Simulation summary

Ru substituting for Ir at the Σ3 (112)[11̄0] symmetric tilt grain boundary in IrAl with the CsCl structure, solute coverage of one atom per 0.88 nm² by DFT (PBEsol) (remark: not checked against measurements) -> energy of the solute at its most stable segregation site minus that on a substitutional site in bulk IrAl 0.17 eV